{"formula": "amorphous SiO2 with 4.1 F per nm²", "case": "etch step (*O)2SiF2 + CF3(g) → (*O)SiF2(CF3) + *O• (CF3• breaking the Si-O back bond, from the Si side; once the site has reacted with 1 HF), at a site where one Si atom starts bonded to F at 1.56, F at 1.57, O at 1.60, O at 1.60 Å, 1.45 nm² cell", "xc": "rev-vdW-DF2//r²SCAN+rVV10", "remark": "r2SCAN+rVV10 missed its lab check on barriers; one patch of a glass that a learned potential made; one site of one small amorphous model; semilocal DFT tends to lower or remove radicals' barriers; the surface is metastable, as it has a lower form", "activation energy E_a, referenced to the adsorbed state [eV]": 2.33, "transition-state energy relative to the separated reactants [eV]": 2.15, "reverse reaction barrier [eV]": -0.01, "overall activation barrier (maximum energy increase from any state to a subsequent one) [eV]": 2.34}
{"formula": "ZrSSe monolayer (Se-Zr-S from the bottom) on ZrS2, the upper layer displaced by 5/12 of the long diagonal of the cell relative to AbC CaB stacking", "case": "commensurate cell strained to a common lattice, A/B/C lettering from the lowest plane up, upper case for anions, AbC AbC at a shift of 1/3", "xc": "r²SCAN+rVV10", "remark": "not checked against measurements", "ΔE_stack vs. AbC AbC [meV per unit cell]": 11.82, "perpendicular distance between facing atomic planes of neighbouring layers [Å]": 3.118, "potential step (top vacuum minus bottom vacuum) [mV]": 52.5}
{"formula": "interstitial H in amorphous In-Ti oxide (In:Ti = 5:1)", "case": "mean over sites", "xc": "DD-PBE0 + transition-state theory with r²SCAN prefactors", "remark": "a learned potential made the glass; not checked against measurements; leaves out hops that are too fast for the theory, which lowers the mean", "log10(k/s⁻¹) for the lowest-barrier proton transfer between O atoms at 100 °C, q = +1": 3.6, "log10(k/s⁻¹) for the lowest-barrier proton transfer between O atoms at 250 °C, q = +1": 6.4, "log10(k/s⁻¹) for the lowest-barrier proton transfer between O atoms at 400 °C, q = +1": 8.0}
{"formula": "SiH2I2(ad) → SiHI2(ad) + H(ad) on RuSi(110) (CsCl prototype, Ru/Si-terminated) with CO precoverage 6.2 nm⁻²", "case": "lateral cell area: 0.97 nm²", "xc": "rev-vdW-DF2", "remark": "not checked against measurements; it may split as it lands", "reaction energy for separately adsorbed reactants and products [eV]": -0.48}
{"formula": "MoCl4 adsorbed on Mo(321) precovered with 10.8 H per nm²", "case": "1.11 nm² cell", "xc": "RPBE//rev-vdW-DF2", "remark": "the same calculation in rev-vdW-DF2 missed its lab check on clean surfaces; an adsorbed state may be short-lived; it may split as it lands", "adsorption energy ΔE_ads (exothermic negative) [eV]": -2.38, "coverage-induced change in adsorption energy from the clean surface (positive if weaker) [eV]": 1.48}
{"formula": "hydroxylated monoclinic HfO2(-111), with 2.3 terminal OH and 2.3 bridging OH per nm²", "case": "N atom (in C6H19N3OTa; bonded to 2 C and Ta, and to Hf of the surface) of the adsorbed product of the step O-Ta(NMe2)4* + H2O → O-Ta(NMe2)3(OH)* + HNMe2 (earlier: Ta(NMe2)5 binds at O-H and loses NMe2 as HNMe2), coverage 0.76 per nm²", "xc": "r²SCAN ΔSCF on r²SCAN+rVV10 geometries", "remark": "its lab check passed, but had no case like this; the product may have lower forms", "N 1s BE (vs. E_vac of the adsorbate-free surface, one-point calibration to experiment) [eV]": 403.24}
{"formula": "TiAl", "sg": "No. 123", "case": "freestanding [100]-oriented nanowire, 1.28 nm in diameter,, indexed to the four-atom unit cell, 32 atoms per translational repeat, i.e. Al16Ti16", "xc": "DFT (r2SCAN)", "remark": "magnetic here, unlike the bulk, perhaps spuriously", "average bond length change upon relaxation from the ideal cut [%]": -1.1, "max. NW cross-sectional width (nucleus to nucleus) [Å]": 11.5}
{"formula": "perovskite BaTiO3 with 1 Ba replaced by Na and 1 Ti by Ta in a supercell of 8 formula units", "case": "single SQS, zero stress, space group Cm, pseudocubic a ≤ b ≤ c", "xc": "DFT (PBEsol)", "remark": "not checked against measurements", "unit-cell dimension a [Å]": 3.986, "b-axis length [Å]": 3.986, "unit-cell dimension c [Å]": 3.989, "volume per f.u. [Å³]": 63.39, "average cation–anion–cation bond angle between linked octahedra [deg]": 173.0, "largest deviation of α, β or γ from 90° [deg]": 0.2}
{"formula": "substrate-free ZrO2 film with a thickness of 6 cation layers, cut parallel to the (100) plane of the polar Pca21 crystal", "case": "polar axis ∥ c, uncapped, 1×2 cell, Zr-site In doping in the surface cation plane, 2 In and 1 O vacancy per 51 Å²", "xc": "one-shot HSE06 on r²SCAN+rVV10 orbitals and geometries", "remark": "the same calculation in r2SCAN+rVV10 missed its lab check; the doped film is only metastable; the doped film is only metastable with the dopants in the middle; includes a rearrangement of a face with the dopants in the middle", "energy change on moving In from the film's middle to the site, negative if favorable [eV per In]": -0.599}
{"formula": "single N atom inserted into amorphous Ti37Al27C36", "case": "in one cell, at the highest saddle of the easiest endless path, with nearby atoms Al 1.81, Al 1.85, Al 1.93, Ti 2.41 Å away, without zero-point energy", "xc": "PBEsol on rescaled r²SCAN geometries", "remark": "not checked against measurements; a most stable site has a host atom moved to another place, and a lower one may have been missed; for H in metallic glasses such barriers are mostly above the measured ones; a learned potential made the glass", "energy barrier to diffusion E_diff [eV]": 1.68}
{"formula": "gaseous NiCl2(tmeda)", "case": "name: dichloro(tetramethylethylenediamine)nickel", "xc": "G0W0@ωB97X-D3(BJ)//ωB97X-D3(BJ)", "remark": "not checked against measurements", "ionisation energy of occupied level 25, counted from the highest, degenerate levels grouped [eV]": 13.9, "ionisation energy of occupied level 26, counted from the highest, degenerate levels grouped [eV]": 14.2, "ionisation energy of occupied level 27, counted from the highest, degenerate levels grouped [eV]": 14.3, "ionisation energy of occupied level 28, counted from the highest, degenerate levels grouped [eV]": 14.7, "ionisation energy of occupied level 29, counted from the highest, degenerate levels grouped [eV]": 14.9, "ionisation energy of occupied level 30, counted from the highest, degenerate levels grouped [eV]": 15.0}
{"formula": "reaction in water with reactants CH3COOH and Si(OH)(NHSiH3)3 and products Si(OH)(NHSiH3)2(OC(O)(CH3)) and SiH3(NH2)", "case": "pure water as a continuum only, non-dissociated solutes at 1 mol/L", "xc": "LC-ωPBE-D3(BJ)/SMD//B3LYP-D4", "remark": "checked against only a few measurements", "reaction Gibbs energy Δ_rG at 25 °C [kJ/mol]": -8.5}
{"formula": "hydroxylated anatase TiO2(001) surface (4.7 terminal OH/nm²)", "case": "C atom (in C6H16N2Ti; bonded to 3 H and N; 2.2 Å above the adsorbate-free surface's top heavy atom) of the adsorbed product of the step O-H* + O-Ti(NEtMe)3* → (O)2Ti(NEtMe)2* + HNEtMe (earlier: Ti(NEtMe)4 binds at O-H and loses NEtMe as HNEtMe), coverage = 0.78/nm2", "xc": "r²SCAN ΔSCF on r²SCAN+rVV10 geometries", "remark": "not checked against measurements; the real surface's full reconstruction is left out; the product may have lower forms", "core-level C 1s binding-energy shift (relative to C bonded to 3 H and N in gaseous Ti(NEtMe)4, a mean over 4 such atoms) [eV]": -0.19, "initial-state part of the C 1s shift (relative to C bonded to 3 H and N in gaseous Ti(NEtMe)4, a mean over 4 such atoms) [eV]": 0.76, "final-state (screening) part of the C 1s shift (relative to C bonded to 3 H and N in gaseous Ti(NEtMe)4, a mean over 4 such atoms) [eV]": -0.95}
{"formula": "Al(CH3)3 adsorbed on Al/Ni-terminated NiAl(110) precovered with 3.0 Me-amd per nm²", "case": "1.64 nm² cell, Me-amd: N,N'-dimethylacetamidinate", "xc": "optB88-vdW//rev-vdW-DF2", "remark": "the same calculation in rev-vdW-DF2 missed its lab check on clean surfaces; the clean surface's cell may differ in width; it binds differently on the clean surface", "coverage-induced change in adsorption energy from the clean surface (positive if weaker) [eV]": 0.33}
{"formula": "CNH(ads) → NH(ads) + C(ads) on the mixed Al/Cu-terminated θ-CuAl2(101) surface", "xc": "harmonic transition-state theory on RPBE//rev-vdW-DF2", "log10(k_f/s⁻¹) at 200 °C": 3.7, "log10(k_f/s⁻¹) at 300 °C": 5.3, "log10(k_f/s⁻¹) at 400 °C": 6.5}
{"formula": "4H-SiC", "case": "Si-on-C antisite defect adjacent to F in an interstitial position, cubic-like C lattice site (k), N↑ − N↓ = 1 at charge +2 and 0 at charge +1 (moments in μB), local-minimum but not lowest-energy structure at charge +2", "xc": "HISS", "remark": "one charge is never the lowest (negative U); one vibration describes it poorly; such values missed their lab check", "mean number of phonons emitted (Huang–Rhys factor) on relaxing in charge state +2 from the charge +1 geometry": 13, "ħΩ (charge +2, +2/+1 configuration coordinate) [meV]": 34, "mean number of phonons emitted (Huang–Rhys factor) on relaxing in charge state +1 from the charge +2 geometry": 15, "ħΩ (charge +1, +2/+1 configuration coordinate) [meV]": 35, "free-to-bound emission linewidth at 0 K (electron capture in charge state +2) [eV]": 0.27}
{"formula": "β-Si3N4(0001) with NH2 and NH coverages of 6.0 and 6.0 nm⁻²", "case": "band of the antisymmetric N-H stretch of weakly hydrogen-bonded NH2 bonded to Si (one mode per cell) at the reacting site after the step N-H* + N-Hf(NH2)3* → (N)2Hf(NH2)2* + NH3 (earlier: HfCl4 binds at N-H and loses Cl as HCl, then NH3 replaces the grafted group's Cl with NH2, releasing HCl (three times)), A_cell = 1.5 nm²", "xc": "r²SCAN+rVV10", "remark": "such values missed their lab check in r2SCAN+rVV10; the product may have lower forms", "harmonic vibrational wavenumber ν̃ [1/cm]": 3615, "harmonic frequency ω of the deuterated analog (D for H) [1/cm]": 2667}
{"formula": "SiI adsorbed on Co/Si-terminated CoSi2(110)", "xc": "rev-vdW-DF2", "remark": "this method missed its lab check", "formation energy E_f with respect to gaseous SiH4, HI and H2 [eV]": -1.80}
{"formula": "C GB diffusion in fcc Au (along the Σ7 (321)[-111] symmetric tilt GB)", "xc": "DFT (PBEsol)", "remark": "the same calculation in r2SCAN missed its lab check", "[-111] diffusion activation energy, migration plus any defect formation [eV]": 0.70, "[1-45] diffusion activation energy, migration plus any defect formation [eV]": 0.78, "activation energy in the easiest direction minus the bulk value [eV]": 0.19, "segregation-corrected activation energy difference, Q_gb + E_seg − Q_bulk (easiest direction) [eV]": -0.77}
{"formula": "planar-constrained hexagonal h-Zn0.67Mg0.33O with 4.17% of the cations replaced by Sr", "case": "zero pressure, one Zn30Mg16Sr2O48 SQS", "xc": "r²SCAN+rVV10", "remark": "not checked against measurements", "energy above the wurtzite phase [meV per formula unit]": 56.1}
{"formula": "In/Rh(100) (single adatom)", "xc": "transition-state theory on RPBE with r²SCAN+rVV10's prefactor", "remark": "the same calculation in r2SCAN+rVV10 missed its lab check on barriers", "hop frequency per pathway in the easiest direction at 25 °C [s⁻¹]": 800000, "hop frequency per pathway in the easiest direction at 100 °C [s⁻¹]": 1.7e+07, "hop frequency per pathway in the easiest direction at 250 °C [s⁻¹]": 5.7e+08, "hop frequency per pathway in the easiest direction at 400 °C [s⁻¹]": 4e+09}
{"formula": "non-crystalline In-Ga oxide of metal composition In:Ga = 1:1", "case": "In atom (bonded to 5 O; 2.54 Å from the defect) at interstitial H (charge -1; as a hydroxyl; nearest metals Ga at 2.3 Å, Ga at 2.5 Å, In at 2.5 Å, In at 3.2 Å and In at 3.2 Å)", "xc": "DFT (r2SCAN)", "remark": "such values missed their lab check, which had only other elements; a learned potential made the glass; metals trap two of the electrons, and in HSE06 such forms are almost never as stable as charge +1; includes a lasting rearrangement of the glass", "¹¹⁵In quadrupolar coupling constant C_Q [MHz]": 221, "quadrupole asymmetry parameter η": 0.41}
{"formula": "RuO(C6H6)* → RuO* + C6H6* on Ru(0001)", "xc": "harmonic transition-state theory on rev-vdW-DF2", "remark": "this method missed its lab check on barriers; an adsorbate's ring lies on the surface, and has nearly left its metal", "log10(k_f/s⁻¹) at 200 °C": 10.0, "log10(k_f/s⁻¹) at 300 °C": 10.5, "log10(k_f/s⁻¹) at 400 °C": 10.9}
{"formula": "Ti transport along the Σ11 (332)/[1-10] symmetric tilt grain boundary in face-centred cubic Al", "xc": "RPBE", "remark": "the same calculation in r2SCAN missed its lab check", "segregation energy referenced to the solute's lowest-energy site in bulk Al (negative values favor segregation) [eV]": -0.03}